Simulation summary

## rhombohedral ThHf2Fe9 [R3m]
r2SCAN results
maximum local moment m_max: 3.12 μ_B
μ_0M_s: 1.29 T
spin polarization ratio at the Fermi energy (absolute value): 33 %
energy gain of the FM state over the most stable alternative spin configuration: 32 meV per magnetic atom

## BaLaMnF7 [I4mm]
r2SCAN+U results
maximum local moment m_max: 4.53 μ_B
μ_0M_s: 0.00 T
energy gain of the FM state over the most stable alternative spin configuration: -2 meV per magnetic atom

## Fe3Co2Rh [P4/mmm]
r2SCAN+rVV10 results
maximum local moment m_max: 3.38 μ_B
μ_0M_s: 2.27 T
spin polarization ratio at the Fermi energy (absolute value): 49 %
energy gain of the FM state over the most stable alternative spin configuration: 27 meV per magnetic atom

## orthorhombic NiRh4Bi5 [Cmmm]
r2SCAN+rVV10 results
remark: the magnetic order is undecided
maximum local moment m_max: 0.50 μ_B
μ_0M_s: 0.01 T
spin polarization ratio at the Fermi energy (absolute value): 8 %
energy gain of the FM state over the most stable alternative spin configuration: -2 meV per magnetic atom

## Ca2Mn2N3H [Cmcm]
r2SCAN results
maximum local moment m_max: 3.45 μ_B
μ_0M_s: 0.00 T
energy gain of the FM state over the most stable alternative spin configuration: -555 meV per magnetic atom

## hexagonal GdFe3Si2 [P6/mmm]
r2SCAN results
maximum local moment m_max: 7.09 μ_B
μ_0M_s: 0.00 T
spin polarization ratio at the Fermi energy (absolute value): 0.00 %
energy gain of the FM state over the most stable alternative spin configuration: -114 meV per magnetic atom

## monoclinic Cr4Si3 [P2]
r2SCAN results
maximum local moment m_max: 2.84 μ_B
μ_0M_s: 0.08 T
spin polarization ratio at the Fermi energy (absolute value): 21 %
energy gain of the FM state over the most stable alternative spin configuration: -31 meV per magnetic atom

## tetragonal Fe4Co4Si3 [I-4m2]
r2SCAN results
maximum local moment m_max: 2.94 μ_B
μ_0M_s: 1.30 T
spin polarization ratio at the Fermi energy (absolute value): 93 %
energy gain of the FM state over the most stable alternative spin configuration: 31 meV per magnetic atom

## monoclinic Y3Ni6N [Pm]
r2SCAN results
remark: the magnetic order is undecided
maximum local moment m_max: 0.49 μ_B
μ_0M_s: 0.11 T
spin polarization ratio at the Fermi energy (absolute value): 33 %
energy gain of the FM state over the most stable alternative spin configuration: 0.0 meV per magnetic atom

## hexagonal Ba7H12 [P-6]
r2SCAN results
remark: the magnetic order is undecided
maximum local moment m_max: 0.05 μ_B
μ_0M_s: 0.06 T

## orthorhombic WFe5Si [Amm2]
r2SCAN results
maximum local moment m_max: 2.69 μ_B
μ_0M_s: 1.49 T
spin polarization ratio at the Fermi energy (absolute value): 13 %
energy gain of the FM state over the most stable alternative spin configuration: 60.7 meV per magnetic atom

## orthorhombic SrMn3HfN5 [Pmmn]
r2SCAN results
maximum local moment m_max: 3.20 μ_B
μ_0M_s: 0.00 T
spin polarization ratio at the Fermi energy (absolute value): 0.00 %
energy gain of the FM state over the most stable alternative spin configuration: -201 meV per magnetic atom